Computed values

(001)-oriented GaTi2SbO8 surface (P2/m, No. 10) | r2SCAN | E_vac − E_VBM: 8.03 eV
BaSb2Te4 (Pnma), (100) surface | r2SCAN | E_vac − E_VBM: 4.40 eV
(010)-oriented MgHgSe2 surface (Pmn21, No. 31) | r2SCAN+rVV10 | E_vac − E_VBM: 6.02 eV
(110)-oriented chalcopyrite ZnSnN2 surface | PBEsol | E_vac − E_VBM: 5.43 eV
(011)-oriented BaMgP2 surface (Pnma, No. 62) | r2SCAN+rVV10 | E_vac − E_VBM: 2.43 eV
(010)-oriented Li2Mn2GeO5 surface (Imm2, No. 44) | r2SCAN | E_vac − E_VBM: 4.61 eV
(20-1)-oriented CsFeSe2 surface (C2/m, No. 12) | r2SCAN+rVV10 | E_vac − E_VBM: 4.30 eV
(010)-oriented AlSi5B23 surface (Cm, No. 8) | r2SCAN+rVV10 | E_vac − E_VBM: 4.35 eV
(131)-oriented YMgZrN3 surface (C2/m, No. 12) | r2SCAN | E_vac − E_VBM: 3.71 eV
(111)-oriented Sr2Ge surface (Fm-3m, No. 225) | r2SCAN | E_vac − E_VBM: 2.46 eV
(110)-oriented Ag3CuTeS surface (I213, No. 199) | r2SCAN+rVV10 | E_vac − E_VBM: 5.04 eV
(001)-oriented Ba2ReO4 surface (I4/mmm, No. 139) | r2SCAN | E_vac − E_VBM: 1.31 eV